DFT results

Within r2SCAN meta-GGA, HfTi4In3 in P4/mmm is found to have a magnitude of the Ti quadrupole coupling constant of 18.3 MHz and a highest Ti NQR frequency of 3.92 MHz.
Within HSE06 hybrid DFT, Ra4CaMn2MoO12 in R3m is found to have a maximum absolute local magnetic moment on Mn (atomic-sphere integration) of 2.58 Bohr magnetons.